DFT results

| Formula | Symmetry | Case | Theory | Remark | Result |
|---|---|---|---|---|---|
| Zr₃AlC | #221 | - | HSE06 | - | density of electronic states g(E) within roughly 0.2 eV on either side of the Fermi level 0.329 states/eV per atom |
| Y₄IrSe₃ | #65 | - | SevenNet-0 (machine-learned potential) | - | G_VRH 30.32 GPa; polycrystalline Young's modulus (Hill) 79.54 GPa; νH 0.312; longitudinal acoustic velocity (polycrystalline average) 4.110 km/s; polycrystalline transverse sound velocity 2.150 km/s; ΘD (elastic) 245.4 K |
| CTe2 | R-3c | at 1 GPa | mBJ | - | calculated min. direct gap 1.204 eV |
| KLiNb₂S₆ | #146 | (101̄0)-plane biaxial strain: +3% | GLLB-SC | - | calculated Eg 2.19 eV |
| Cd₇ZnS₆Se₂ | #156 | - | r2SCAN | - | electron effective mass m* 0.14 m₀ |
| KSrBi | #129 | - | DD-RSH-CAM | - | calculated min. direct gap 1.367 eV; median optical excitation energy 3.541 eV |
| InGaAlSb₃ | #8 | under uniaxial strain of +1.5% in the [001] direction | WC | doubtful: the gap is so narrow that the bands may be crossed or inverted | calculated min. direct gap 0.130 eV |
| Ag₂HfS₂Se | #12 | under uniaxial strain of +1% in the [010] direction | HSE06 | - | calculated min. direct gap 2.121 eV; E_strained − E_unstrained 0.780 meV/atom; uniaxial normal stress (compression negative) 0.643 GPa |